Computed values

Formula, Symmetry, System, Functional, Remark, Result
MoO2I2/Mo3Si(110) (Si-terminated), -, -, detailed balance with unit sticking on rev-vdW-DF2, this method missed its lab check on binding energies, log10 of the desorption rate constant in s⁻¹ at 200 °C -22.1; log10 of the desorption rate constant in s⁻¹ at 300 °C -15.0; log10 of the desorption rate constant in s⁻¹ at 400 °C -10.0
Si(100)-(2×1):H with one H per dimer atom, -, "reaction Si-H* + RuCpEt(CO)2 → Si-RuEt(CO)2* + CpH (RuCpEt(CO)2 = dicarbonyl(cyclopentadienyl)(ethyl)ruthenium), supercell area of 1.18 nm²", HSE06-D3(BJ)//r2SCAN+rVV10, not checked against measurements, "reaction energy with the products still adsorbed, referenced to the separated reactants 0.43 eV; reaction energy to the fully separated products, referenced to the separated reactants 0.96 eV; desorption energy of the gaseous by-product 0.53 eV"
CH3C(O)CCHC(CCH)CH(CH)CH2 + O → CH3C(O)CCHC(CCH)CH(C)CH2 + OH reaction with all species adsorbed on Ru(10-15), -, -, r2SCAN+rVV10//rev-vdW-DF2, not checked against measurements, "surface reaction energy ΔE, each adsorbate in its own cell 0.11 eV"
"CH3Cl on the silicon-terminated PtSi(011) surface, Miller index referred to axes b < a < c", -, -, optB88-vdW//rev-vdW-DF2, the same calculation in rev-vdW-DF2 missed its lab check on binding energies, Gibbs free energy change on adsorption (harmonic) at 200 °C and 10 Pa 0.68 eV; Gibbs free energy change on adsorption (harmonic) at 300 °C and 10 Pa 0.89 eV; Gibbs free energy change on adsorption (harmonic) at 400 °C and 10 Pa 1.09 eV
quartz (SiO2), "P3221, No. 154", "H(i)–Ga(Si) complex, charge -1, spin 1/2, about C1 symmetry, nucleus: O with 1 Si at 1.59 Å, 1 H at 1.66 Å and 1 Ga at 1.93 Å, 1.93 Å from the atom with the most spin", HSE06, this charge is never the stable one, isotropic ¹⁷O HFCC -75.0 MHz; ¹⁷O anisotropic HFCC A_aniso (A∥ = A_iso + 2A_aniso) -12.6 MHz; atomic spin population (Voronoi partitioning) 0.082 electrons; s-projected spin magnetization within the atom's PAW sphere 0.008 electrons; l = 1 component of the spin population in the atom's PAW sphere 0.058 electrons
wurtzite GaN, P63mc, "F on N's site, neutral, F relaxed off the site, like an interstitial beside a vacancy, averaged over directions", PBEsol (partly with r2SCAN force constants) + T-matrix and Boltzmann transport, the same calculation in r2SCAN missed its lab check, "lattice heat conductivity for 1 × 10¹⁷ defects per cubic centimetre at 300 K 223 W m⁻¹ K⁻¹; κ_ph (T = 300 K, n_def = 1 × 10¹⁸ cm⁻³) 213 W m⁻¹ K⁻¹; phonon thermal conductivity at 300 K and a defect density of 1 × 10¹⁹ cm⁻³ 167 W m⁻¹ K⁻¹; κ_ph (T = 300 K, N_def = 1 × 10²⁰ cm⁻³) 76.3 W m⁻¹ K⁻¹"
otherwise H-terminated Si(001)-(2×1), -, "reaction GeH2(g) → GeH2* (addition to dangling bonds; the Ge atom bridges the two sites) at the two atoms of one dimer (bare Ge and bare Ge), surface supercell of 2.36 nm²", ωB97M-V//r2SCAN+rVV10, not checked against measurements, reaction energy from separated reactants to product -2.54 eV
HfO2 in space group Pca2₁ (No. 29), -, "(011) thin film, -2% biaxial misfit strain, collective polarization reversal with the roles of the polar and spacer layers interchanged", r²SCAN, not checked against measurements, ferroelectric switching energy barrier 75.0 meV per formula unit; half of the polarisation reversal 2P_s along the c-axis 56.6 μC cm⁻²
NbAs, "I41md, No. 109", "isolated [110] nanowire with a diameter of 0.61 nm, made, periodic Nb4As4 cell of 8 atoms, current parallel to the wire, at 300 K", RPBE on rescaled r2SCAN geometries, not checked against measurements; partly reconstructed from the ideal cut, ballistic-limit conductance (chemical potential shift Δμ = -0.2 eV) 3.03 G₀; ballistic-limit conductance (chemical potential shift Δμ = -0.1 eV) 3.00 G₀; ballistic-limit conductance (chemical potential shift Δμ = +0.1 eV) 3.00 G₀; ballistic-limit conductance (chemical potential shift Δμ = +0.2 eV) 3.00 G₀
TiN(001)/a-HfO2/TiN(001) MIM structure with 5.2 added oxygen atoms per nm², -, Hf atom (bonded to 5 O at 1.89 to 2.12 Å; 3.5 Å from the defect's centre; 3.4 Å into the amorphous HfO2 from the electrode's outer plane) at La on Hf's site (2.9 Å into the amorphous HfO2 from the electrode's outer plane) in a stack, r2SCAN ΔSCF, "atoms' shifts narrowly missed their lab check; one small model of the interface; the stack has a lower, rebuilt form; includes a wider rearrangement of the stack; atoms move off their sites; the oxide's binding energies are probably too high", "Hf 4f binding-energy shift from gaseous HfF4 (Fermi-level reference for the solid, vacuum-level reference for the gas) -9.56 eV"
amorphous In-Ga-Zn oxide (In:Ga:Zn = 2:1:1), -, "O atom (bonded to 1 In and 2 Ga at 1.81 to 2.12 Å), defect-free, quenched sample 1", r²SCAN, such values missed their lab check; a learned potential made the glass, C_Q (e²qQ/h) of ¹⁷O 5.22 MHz; EFG tensor asymmetry 0.68
"indium gallium oxide (amorphous, 3 In per 1 Ga)", -, "O atom (neighbours In at 2.07 Å (which has 5 O), In at 2.10 Å (5 O), In at 2.43 Å (6 O), In at 2.43 Å (6 O)), pristine structure from quench run 3, 1 eV line broadening, absolute energy scale set by the measured peak of ZnO", r2SCAN with half a core hole, such values missed their lab check; a learned potential made the glass, leading-edge position of the O K-edge XAS at σ_abs = 0.25 Mb 531.33 eV; spectral centroid E_c of the oxygen K-edge absorption in the range 528 to 548 eV 537.96 eV; photon energy of the 1st of 4 absorption maxima at the oxygen K edge 533.2 eV; energy position of oxygen K-edge XANES peak 2 of 4 535.1 eV; O K-edge XANES peak position (peak 3 of 4) 538.8 eV; O K-edge XAS peak position (4th of 4 peaks) 542.7 eV
bare rutile TiO2(110), -, "ordered monolayer of the thiol C8H18S (R-SH → RS* + H*, R = octyl, H* on a surface anion)", BEEF-vdW on rev-vdW-DF2 geometries, "this kind of calculation missed its lab check; sensitive to the slab's thickness; at one density or more, not every molecule is bonded to the surface; at one density or more, protons moved, so the layer isn't quite the equation's product", "coverage Γ of lowest E per molecule (tested at 2.61, 3.49 and 5.23) 2.61 molecules/nm²"
heavily Ge-doped ZnO (P6₃mc) at a doping level of 8.8×10²⁰ cm⁻³ (2.08% of Zn replaced), -, "without spin-orbit coupling, periodic arrangement of neutral dopant atoms, undoped bulk r2SCAN cell dimensions", HSE06 on r2SCAN geometries, not checked against measurements, E_F − E_CBM of the pure host at equal electron concentration with a homogeneous compensating background charge 1.507 eV
low-density amorphous structure of InGaZnO4 at 5.53 grams per cubic centimetre, -, "O atom (bonded to 2 In and 1 Ga; 2.98 Å from the defect) at an O vacancy (charge 0; the missing O was bonded to 2 In and 1 Ga; nearest metals In at 1.5 Å, In at 2.0 Å, Ga at 2.9 Å, Ga at 3.2 Å and In at 3.2 Å)", LAK on r2SCAN geometries, such values missed their lab check; a learned potential made the glass, C_Q (e²qQ/h) of ¹⁷O 5.28 MHz
"Cl-doped SnO2 (P42/mnm, 3.12% of O sites substituted, 1.7×10²¹ cm⁻³)", -, "periodically repeated neutral impurities of C_2v symmetry, r2SCAN lattice of the pure host, spin-orbit coupling not included", TASK on r2SCAN geometries, "the same calculation in HSE06 missed its lab check; another form is close in energy, and other methods may prefer it", "Drude effective mass in the c direction of the dopant-free host with the same number of electrons in rigid bands 0.406 m₀; m_opt,⊥c (undoped host, RBA, matched electron concentration) 0.490 m₀"
pristine Mo(110), -, "ordered monolayer of the phosphonic acid C18H39O3P (R-PO(OH)2 → RPO3H* + ½ H2, R = octadecyl), 4.09 molecules/nm², 2 per cell", rev-vdW-DF2, this kind of calculation missed its lab check; such tilts were far too large, average tail tilt angle from the surface normal 46.5 °
gas-phase ion-pair formation e⁻ + WO2Et2 → WO2Et⁻ (rearranged) + C2H5⁺ + e⁻, -, -, B2GP-PLYP-D3(BJ)//ωB97X-D3(BJ), not checked against measurements, thermochemical onset at 0 K 8.36 eV
a-Si3N4 with 4.3 NH2/nm² and 4.3 NH/nm², -, "tetrakis(dimethylamido)titanium adsorbed on a full inhibitor layer of acetylacetone (enol) (bound by Hacac + NH2* → C5H7O2* + NH3; 3.4 per nm²), supercell area of 1.16 nm²", r2SCAN+rVV10, not checked against measurements; one patch of a glass that a learned potential made; the slab has a lower form, energy change on adsorption of the intact molecule (negative if bound) -0.73 eV
bare Ge(100) p(2×2) surface with tilted dimers, -, "surface Ge atom (bonded to H and 3 Ge; 0.4 Å below the adsorbate-free surface's top heavy atom) beside reacted HBr (split into Br (on Ge) and H (on Ge)), at a coverage of 0.78/nm²", HSE06 ΔSCF on r2SCAN+rVV10 geometries, "its lab check passed, but had no case like this; a 3p hole stands in for the 3d one; other products may be lower", "Ge 3d5/2 binding energy (referenced to the vacuum level of the adsorbate-free surface, calibrated to one measured line) 34.04 eV; Ge 3d5/2 BE shift from the substrate signal 0.21 eV"
an isolated pair of neutral N and I atoms, -, "lowest electronic state found, relative to the separate atoms", scalar-relativistic r2SCAN, not checked against measurements, interatomic potential energy U(r) at r = 1.1 Å 42.28 eV; interatomic potential energy U(r) at r = 1.2 Å 24.68 eV; interatomic potential energy U(r) at r = 1.3 Å 13.58 eV; interatomic potential energy U(r) at r = 1.4 Å 6.724 eV; interatomic potential energy U(r) at r = 1.5 Å 2.581 eV; interatomic potential energy U(r) at r = 1.6 Å 0.150 eV
amorphous In-Ga-Zn oxide (In:Ga:Zn = 1:1:2), -, "Zn atom (bonded to 4 O; 3.14 Å from the defect) at interstitial H (charge +1; as a hydroxyl; nearest metals Ga at 2.4 Å, Ga at 2.6 Å, In at 2.8 Å, Zn at 3.1 Å and In at 3.3 Å)", LAK on r2SCAN geometries, such values missed their lab check; a learned potential made the glass, C_Q(⁶⁷Zn) -24.9 MHz
hexagonal La2O3, "P-3m1, No. 164", Ti(La), DD-RSH-CAM, less sure for a partly filled d or f shell; r2SCAN misplaces the host's 4f levels; the host's gap may be too wide; this method missed its lab check, donor level (0/+) above E_v 4.57 eV; donor level (0/+) below E_c 1.71 eV; transition level (2−/0) above E_v 5.59 eV; transition level (2−/0) below E_c 0.69 eV; transition level (4−/2−) above E_v 5.88 eV; transition level (4−/2−) below E_c 0.40 eV
deprotonation of [Hf(H3SiO4)(OH)3(H2O)2] to [Hf(H3SiO4)(OH)4(H2O)]⁻ and H⁺ in aqueous solution, -, "ligand, in any protonation state: silicate", PBE0-D3(BJ)/SMD//B3LYP-D4 with 12 explicit outer waters, the same calculation in ωB97M-V/SMD missed its lab check; the method's mean absolute error on like measurements is 2.2 log units, −log K_a at 25 °C 4.4
zinc-blende AlSb, -, "Si(Sb), q = -1, defect density 1×10²⁰ cm⁻³, without phonon-carrier scattering", HSE06 (partly with r2SCAN force constants) + T-matrix and Boltzmann transport, the same calculation in r2SCAN missed its lab check on dopants that give free carriers; the defect's scattering is probably a little low, mean defect scattering rate of 0.5 THz phonons 0.036 ns⁻¹; mean defect scattering rate of 1 THz phonons 0.63 ns⁻¹; mean defect scattering rate of 1.5 THz phonons 3.9 ns⁻¹; mean defect scattering rate of 2 THz phonons 15 ns⁻¹; mean defect scattering rate of 3 THz phonons 69 ns⁻¹
gaseous InMe2(OSiH3), -, name: dimethyl(siloxo)indium, CCSD(T)//ωB97X-D3(BJ), not checked against measurements, vertical ionisation energy (VIE) 9.77 eV; adiabatic ionization potential 8.83 eV; electron affinity (adiabatic) 0.79 eV; anion VDE 1.72 eV
cubic Sc2O3, -, "La(Sc), site 8a, first coordination shell 6 × O, average site–O distance 2.12 Å", HSE06, -, ZPL energy for electron capture by the +1 charge state 5.26 eV; relaxation energy for electron capture in charge state +1 1.45 eV; avg. phonon energy (e⁻ capture at q = +1) 63 meV; lower bound to the Huang-Rhys S factor for electron capture at a centre in charge state +1 23.1; classical electron capture barrier for charge state +1 2.52 eV; PL peak position for radiative electron capture by the +1 charge state 3.82 eV
TiN, "Fm-3m, No. 225", "compression ∥ [111], all other σ_ij = 0", PBEsol, not checked against measurements, theoretical compressive strength at the first true-stress peak 69.8 GPa; nominal compressive strain at the stress maximum 19.1 %
SiHCl2_ads → SiHCl_ads + Cl_ads on silicon-terminated NbSi2(10-12), -, -, rev-vdW-DF2, this method missed its lab check, activation energy (E_a) relative to the adsorbed reactant state 0.09 eV
"gallium zinc oxide (amorphous, 2 Ga per 1 Zn)", -, "Ga atom (bonded to 4 O; 2.37 Å from the defect) at interstitial H (charge -1; as a hydroxyl; nearest metals Ga at 2.4 Å, Zn at 2.4 Å, Ga at 2.7 Å, Ga at 2.9 Å and Ga at 2.9 Å)", r²SCAN, "such values missed their lab check; a learned potential made the glass; metals trap two of the electrons, and in HSE06 such forms are almost never as stable as charge +1; includes a lasting rearrangement of the glass", nuclear quadrupole coupling constant C_Q of ⁷¹Ga 16.6 MHz; EFG tensor asymmetry 0.78
gas-phase dissociative electron attachment e⁻ + TaCl2(NMe2) → TaCl(NMe2) + Cl⁻, -, -, B2GP-PLYP-D3(BJ)//ωB97X-D3(BJ), not checked against measurements; a ground state's spin is unsure, thermochemical onset at 0 K 1.42 eV
the gas-phase ligand exchange Ti(N(CH3)2)3Cp + AlH3 → TiH(N(CH3)2)2Cp + AlH2(N(CH3)2), -, -, PW6B95-D3(BJ)//ωB97X-D3(BJ), "not checked against measurements; the saddle lies below the separated products; part of the path wasn't followed, so the barrier may be higher", 298 K enthalpy of the transition structure on the singlet PES relative to infinitely separated reactants -106.7 kJ/mol